| Compound | Symmetry | System | Theory | Remark | Result |
|---|---|---|---|---|---|
| CrB-type ZrAl | Cmcm | axes a < c < b | PBEsol + Boltzmann transport with electron-phonon scattering | the same calculation in r2SCAN missed its lab check on Hall coefficients for a constant mean free path; so anisotropic that a polycrystal's value can lie far from the mean | ordinary Hall effect (OHE) coefficient in a weak a-axis magnetic field at 295 K (negative for electrons) 13.0 ×10⁻¹⁰ m³/C; ordinary Hall effect (OHE) coefficient in a weak b-axis magnetic field at 295 K (negative for electrons) 1.37 ×10⁻¹⁰ m³/C; RH (ordinary, B → 0, B ∥ c, T = 295 K, negative if electron-like) 1.30 ×10⁻¹⁰ m³/C; direction-averaged ordinary low-field Hall coefficient RH at 295 K (negative for electrons) 5.23 ×10⁻¹⁰ m³/C; Hall mobility μH limited by electron-phonon scattering (T = 295 K, from orientationally averaged quantities) 15 cm² V⁻¹ s⁻¹ |
| amorphous In2O3 (a-In2O3) | - | O atom (bonded to 3 In; to 4 In without the defect; 3.29 Å from the defect) at an O vacancy (charge +2; the missing O was bonded to 3 In; nearest metals In at 2.1 Å, In at 2.5 Å, In at 3.3 Å, In at 3.4 Å and In at 3.5 Å) | HSE06 on r²SCAN geometries | such values missed their lab check; a learned potential made the glass; includes a lasting rearrangement of the glass | ¹⁷O quadrupole coupling C_Q (eQV_zz/h) -4.70 MHz |
| FE KNbO3 (tetragonal, P4mm, (001) orientation) between the Rh-terminated faces of two RhAl(001) electrodes shorted together | - | ferroelectric thickness 17 cation layers, NbO2 terminal planes, CsCl-structure RhAl contacts strained to match the film, ideally abrupt interfaces, one domain | RPBE on r²SCAN+rVV10 geometries | the same calculation in r2SCAN+rVV10 missed its lab check; the electrode is strained by up to 5.6%; sensitive to the k-mesh; carriers spilled into the film in r2SCAN+rVV10, so barriers and fields reflect a pinned band edge, not the interface; includes any change in the interface's bonding | ΔφBn on switching P from pointing toward the electrode to pointing away from it 0.34 eV |
| dissociative electron attachment to gas-phase AlH2(OH) forming OH⁻ and AlH2 | - | - | B2GP-PLYP-D3(BJ)//ωB97X-D3(BJ) | not checked against measurements | 0 K thermochemical limit for the reaction 3.79 eV |
| cleavage of the S(OH)2–O bond in gas-phase SO(OH)2 | - | parent molecule: sulfurous acid | CCSD(T)//ωB97X-D3(BJ) | not checked against measurements | BDE at 0 K 4.89 eV |
| adsorbed CHC on the N/Ti-terminated (100) surface of TiN | - | 1.07 nm² surface supercell | rev-vdW-DF2 | not checked against measurements; the surface itself rearranges | average formation energy per adsorbate with respect to CH4 and H2 gases, 5.6 adsorbates/nm² 4.23 eV; average formation energy per adsorbate with respect to CH4 and H2 gases, 7.5 adsorbates/nm² 4.32 eV; average formation energy per adsorbate with respect to CH4 and H2 gases, 9.3 adsorbates/nm² 4.45 eV |
| clean (110) facet of W | - | reaction [C4H10O3Si]H* + MoCl5 → [C4H10O3Si]MoCl4* + HCl at a full inhibitor layer of butyltrihydroxysilane (bound by Si(nBu)(OH)3 → SiC4H11O3* + ½ H2; 5.4 per nm²), less one molecule per cell,, 1.48 nm² surface unit cell | r²SCAN+rVV10 | an unconfirmed saddle; the reference layer relaxed to a lower form | transition-state Bader charge of the reacting O atom -1.52 e; transition-state Bader charge of the reacting H atom 0.37 e; transition-state Bader charge of the reacting Mo atom 1.78 e; transition-state Bader charge of the reacting Cl atom -0.31 e |
| non-crystalline InGaZnO4 with 6.9 surface OH groups per square nanometer | - | reaction O-H* + HfCl4 → O-HfCl3* + HCl at a full inhibitor layer of aniline (bound by aniline + OH* → C6H6N* + H2O; 4.3 per nm²), less one molecule per cell,, 1.16 nm² surface unit cell | HSE06-D3(BJ)//r²SCAN+rVV10 | not checked against measurements; from a constrained structure, not a true saddle; one patch of a glass that a learned potential made; the slab has a lower form | apparent activation energy relative to the separated reactants -0.29 eV; Ea from the adsorbed state 1.09 eV; ETS(inhibited) − ETS(uninhibited), each at its best site 1.60 eV |
| 4H-SiC | - | Cu incorporated on the Si sublattice (Cu(Si)), 4H phase, Si h-site, charge q = 0, 3 unpaired spins, defect density 1e20 cm⁻³, isotropic average | PBEsol (partly with r²SCAN force constants) + T-matrix and Boltzmann transport | the same calculation in r2SCAN missed its lab check; leaves out scattering by the defect's spin or reorientation; from a small supercell, whose images affect the defect strongly | suppression of the phonon thermal conductivity at 300 K 56 %; 1/κ_defective − 1/κ_pristine at 300 K 3.0 m K/kW |
| 3C-SiC (F-43m) with Sn on 1.56% of the C sites (7.6×10²⁰ cm⁻³) | - | periodic array of neutral dopants, at the undoped r2SCAN lattice, no spin-orbit coupling | LAK on r²SCAN geometries | not checked against measurements; other states lie between the host-like edges | calculated energy gap between the highest occupied and lowest unoccupied bands of the doped cell on the k-point mesh 0.817 eV |
| gaseous benzotriazole | - | C atom (bonded to H and 2 C; C-C 1.38 to 1.41 Å; the higher in binding energy of 2 such), isolated molecule | PBEsol ΔSCF on r²SCAN+rVV10 geometries | - | C 1s binding energy (referenced to the vacuum level, calibrated to one measured line) 290.69 eV; C 1s binding energy shift relative to C bonded to 4 H in gas-phase CH4 -0.15 eV |
| the reaction Rh(CH2CHCH2)(CO)2* → Rh(CH2CHCH)(CO)2* + H* on Rh(111) | - | - | RPBE//rev-vdW-DF2 | this method puts whole depositions too far uphill | ΔE_rxn (species adsorbed separately) 0.27 eV |
| amorphous ternary oxide containing indium and gallium in a mole ratio of 2 to 1 | - | O atom (bonded to 3 In at 2.05 to 2.10 Å), defect-free quenched configuration #2 | LAK on r²SCAN geometries | such values missed their lab check; a learned potential made the glass | ¹⁷O quadrupole coupling C_Q (eQV_zz/h) 4.92 MHz |
| Cu at the Σ5 (001) twist grain boundary in fcc Ir | - | one solute atom per 0.74 nm² | RPBE | only its sign in r2SCAN was checked against measurements | ΔW_sep per solute atom (Rice-Wang), solute at the most stable site of either fracture surface, negative for embrittlement -0.51 eV |
| bulk Si (Fd-3m) containing Al_Si defects at a site fraction of 0.463% (2.3×10²⁰ cm⁻³) | - | periodic neutral impurities, r2SCAN lattice of the undoped host, spin-orbit coupling neglected | DFT (r2SCAN) | not checked against measurements | energy shift of the top of the valence band on doping, with the cores of the host atoms lined up 0.049 eV; fraction of spectral weight preserved at the valence band edge 95 %; Al-projected weight of the valence-band edge 1.5 %; energy shift of the bottom of the conduction band on doping, with the cores of the host atoms lined up 0.016 eV; spectral weight PKm(k) of the conduction band edge state 99 %; Al character of the CBM 0.2 % |
| monoclinic ZrO2(010) sandwiched between TiN(001) electrodes with an excess of 5.5 O atoms/nm² | - | N vacancy (in the electrode's outer plane; nearest its centre are O at 0.1 Å, Ti at 2.1 Å and Ti at 2.1 Å) in a stack | PBEsol on r²SCAN geometries | atoms' shifts narrowly missed their lab check; one small model of the interface; includes a wider rearrangement of the stack; atoms move off their sites | defect-induced O 1s BE shift in the initial-state approximation (one atom, 0.1 Å from the defect center) 0.82 eV; defect-induced ΔEB(Ti 2p) (initial state, one atom 2.1 Å from the defect center, lower of 2 distinct values there) 0.02 eV; defect-induced ΔEB(Ti 2p) (initial state, one atom 2.1 Å from the defect center, higher of 2 distinct values there) 0.08 eV; defect-induced Ti 2p BE shift in the initial-state approximation (one atom, 2.2 Å from the defect center) -0.46 eV; defect-induced Ti 2p BE shift in the initial-state approximation (one atom, 2.3 Å from the defect center) 0.09 eV; defect-induced Ti 2p BE shift in the initial-state approximation (one atom, 2.4 Å from the defect center) 0.26 eV |
| β-Si3N4 | - | O–Al defect pair (O(N)–Al(Si)), charge 0, on the N site with 3 Si at 1.73 Å, atom: Al with 3 N at 1.81 Å and 1 O at 1.89 Å, part of the defect | HSE06 ΔSCF on r²SCAN geometries | such values missed their lab check, which had only other elements | Al 2p BE shift referenced to the aluminum-on-silicon defect with charge -1 1.37 eV |
| Heusler LuCu2In | Fm-3m | averaged over orientations, single crystal with fully diffuse surfaces | PBEsol + a Boltzmann size-effect model | not checked against measurements; its bulk resistivity comes from a calculation that missed its lab check | ρ_film (5 nm, 295 K) 27.1 uOhm cm; ρ_film (10 nm, 295 K) 20.5 uOhm cm; ρ_film (20 nm, 295 K) 17.1 uOhm cm; ρ_film (50 nm, 295 K) 15.0 uOhm cm |
| anatase TiO2 (100) (bulk I41/amd, free-standing slab, 8 cation layers) | - | pristine surfaces, 2D lattice optimized, areas of the initial as-cut cell | r²SCAN on r²SCAN+rVV10 geometries | not checked against measurements | surface energy γ (mean of both faces) 0.78 J m⁻²; absolute value of the vacuum-level discontinuity across the film 0.00 eV |
| NHCHCHNH on Al/Ni-terminated NiAl(110) | - | - | detailed balance with unit sticking on optB88-vdW//rev-vdW-DF2 | the same calculation in rev-vdW-DF2 missed its lab check on binding energies | log10 k_des (s⁻¹) at 200 °C -4.1; log10 k_des (s⁻¹) at 300 °C -0.1; log10 k_des (s⁻¹) at 400 °C 2.7 |
| gaseous AlMe3 | - | name: trimethylaluminium (TMA) | r²SCAN-D4//ωB97X-D3(BJ) | - | adiabatic ionization energy 8.66 eV |
| TiN(111)/a-HfO2/TiN(111) stack with 5.2 additional O atoms per nm² | - | interface #2 | DFT (r2SCAN) | one small model of the interface | N(Ti–O)/A across the electrode/oxide interface 38.7 per nm²; mean Ti-O bond length across the electrode/oxide interface 2.19 Å |
| CH2N* on Si-terminated IrSi(011) (setting with b < a < c) | - | - | rev-vdW-DF2 | - | net Bader charge of the adsorbate -0.74 e; adsorption-induced work function shift Δφ for a surface area of 1.57 nm² per adsorbate -0.12 eV; highest unscaled harmonic adsorbate frequency ω_max 2959 cm^-1 |
| Mo(CO)5* dissociation into Mo(CO)4* and CO* on Mo(321) | - | - | RPBE//rev-vdW-DF2 | the barrier may be too low, as DFT didn't follow the whole path; the top lies below the separated reactants or products | barrier height from the adsorbed reactant to the transition state -0.05 eV |